Compound, Case, Theory, Remark, Transition-state energy (relative to the separated reactants) [eV], Activation barrier (from the adsorbed state) [eV], Reaction energy (from the separated reactants to the adsorbed products) [eV]
amorphous SiO2 surface bearing 4.1 OH groups per nm², "reaction O-[C6H12BO2]* + MoO2Cl2 → O-MoOCl2(O[C6H12BO2])* at a full inhibitor layer of pinacolborane (bound by HBpin + H* → BC6H12O2* + H2; 2.8 per nm²), less one molecule per cell,, 1.45 nm² cell", optB88-vdW//r²SCAN+rVV10, not checked against measurements; one patch of a glass that a learned potential made; the slab has a lower form, 0.82, 1.60, -0.23